{"compound": "rock-salt LiCl", "space_group": "Fm-3m", "method": "LAK", "calculated smallest direct gap [eV]": 7.655, "lab value": "band gap 9.33 eV"}